formula, space group, system, theory, remark, result
bare β-Si₃N₄ (0001) surface, -, "C atom (bonded to 2 H and 2 C; C-C 1.50 to 1.52 Å) of intact adsorbed Ru(EtCp)2, coverage 0.67 per nm²", PBEsol ΔSCF on r2SCAN+rVV10 geometries, "its lab check passed, but had no case like this; the surface is metastable, as it has a lower form; partly dissociated, with a bond stretched by over 18%", "C 1s core-level binding energy (CLBE, from the surface's pre-adsorption vacuum level, aligned to one measured peak) 291.53 eV"
bare (110) face of InP, -, "C atom (in CH3O; bonded to 3 H and O) of the adsorbed product of the step MeOH → OMe* + H* (MeOH dissociates at a bond to H), coverage 0.68 per nm²", r2SCAN ΔSCF on r2SCAN+rVV10 geometries, "its lab check passed, but had no case like this; the product may have lower forms", "C 1s core-level binding energy (CLBE, from the surface's pre-adsorption vacuum level, aligned to one measured peak) 289.98 eV"
hydroxylated m-HfO₂(1̄11) surface with 2.3 nm⁻² terminal and 2.3 nm⁻² bridging OH, -, "reaction O-H* + SiI4 → O-SiI3* + HI (first ligand exchange), 1.31 nm² cell", transition-state theory on RPBE//r2SCAN+rVV10, r2SCAN+rVV10 missed its lab check on barriers; a higher saddle may lie on the way; the reference surface relaxed to a lower form; the saddle may be that of another motion; the surface rearranged as it relaxed, lg(k/s⁻¹) from an intermediate at 100 °C 9.2; lg(k/s⁻¹) from an intermediate at 200 °C 10.0; lg(k/s⁻¹) from an intermediate at 300 °C 10.6; lg(k/s⁻¹) from an intermediate at 400 °C 11.0
Na substituting for Ru in amorphous Ru₃₇Ta₃₇N₂₆, -, mean over sites, PBEsol on r2SCAN geometries, not checked against measurements; a learned potential made the glass; only 1 site gave a value; sites were chosen for an easy hop of the host's atom, binding energy to a neighboring Ru vacancy (positive = attractive) 0.33 eV
MoO₂I₂* → MoOI₂* + O* on Mo(110) precovered with 10.7 NH/nm², -, 1.12 nm² cell, harmonic transition-state theory on rev-vdW-DF2, "this method missed its lab check on clean surfaces' barriers; the saddle has no imaginary mode on a rigid slab; the layer rearranges into a higher form than its reference, and a lower one may exist; may be too fast, as any rise to the separated fragments isn't counted", "log₁₀ of the reaction probability per gas-surface collision at 300 °C, without blocking by the layer 0.0"
amorphous SiO2 with 4.1 OH per nm², -, "band of the Si-O stretch of OH bonded to Si (one mode per cell) at the reacting site after the step O-H* + (O)2Hf(NEtMe)2* → (O)3Hf(NEtMe)* + HNEtMe (earlier: Hf(NEtMe)4 binds at O-H and loses NEtMe as HNEtMe, then the grafted group loses NEtMe as HNEtMe to another O-H), 1.5 nm² cell", rev-vdW-DF2, "such values missed their lab check in r2SCAN+rVV10; one small patch, and a learned potential made the glass; the product may have lower forms", ν̃_harm 1008 cm⁻¹
polar Pca2₁ phase of HfO₂ with 3.12 cat.% Ba and 3.12 cat.% W, -, "stress-free, one quasi-random Hf30BaWO64 cell", PBEsol, not checked against measurements, average ion-clamped dielectric constant ε∞ 5.22
ordered Hf₀.₅Zr₀.₅O₂, Pc, "tantalum–hydrogen complex (Ta_Hf–Hᵢ), polar orthorhombic phase, Hf and Zr in alternate (001) planes, charge +1, spin 1/2, about C1 symmetry, nucleus: Zr with 7 O at 2.04 to 2.25 Å, 3.46 Å from the atom with the most spin", PBEsol on HSE06 geometries, this charge is never the stable one, spin density integrated over the atom's Voronoi cell 0.021 electrons
a Si dangling bond (backed by two Si and one Ge) near the interface of SiO2 on Si0.5Ge0.5(001) strained to Si, -, "0.8 Å into the Si0.5Ge0.5 from interface 2, total charge 0, reaction: Si• + NH3 → Si-NH2 + H", r2SCAN+rVV10, "one path at one site in one model; the bonds that change differ from those named; the released atom ends up bonded, not free; not checked against measurements", reverse barrier 0.86 eV
interstitial H near the interface of amorphous HfO2 on amorphous In2O3, -, "0.6 Å into the amorphous In2O3 from interface 1, bonded to 1 O at charge +1, bonded to 2 Hf + 1 In at charge -1", HSE06, one site in one model, "total spin magnetic moment (q = -1) 0.00 μB; closest-neighbor bond length of the H atom, to In, charge state -1 1.918 Å; IAO-based partial atomic charge on H at total charge -1 -0.24 e"
second transition state in the aqueous cleavage of the Si-C bond of Si(OSiH3)(OH)2-CH3 (a cluster model of a low-k organosilicate) by OH⁻ with N(CH3)4⁺, -, "3 further explicit waters, etchant at 1 mol/L, its parts already together, associative path; at this point: Si-C breaks and H transfer", B3LYP-D4/C-PCM, -, Si–C(leaving group) distance 2.710 Å; unsigned wavenumber of the imaginary mode 496 cm⁻¹
zinc oxide (ZnO), -, "selenium on the oxygen site (SeO), in its lowest form at each charge", HSE06, it may have changed its form; not checked against measurements, "thermodynamic transition level (+2/+1) relative to the valence band maximum, uniaxial stress along [100] giving -1% strain, energetically preferred orientation 0.309 eV"